Computed values

Task: estimate the DFT-HSE06 result for a (021)-oriented Pt<sub>3</sub>ZnO<sub>6</sub> surface [#65] (terminated by 2 O, with O beneath, from the bulk band edges).
Answer: electron affinity 4.7 eV

Task: estimate the DFT-HSE06 result for a (103)-oriented Ga<sub>2</sub>InAg<sub>3</sub>Se<sub>6</sub> surface [#82] (terminated by 3 Se, with In<sub>2</sub>Ga beneath, from the bulk band edges).
Answer: electron affinity 4.8 eV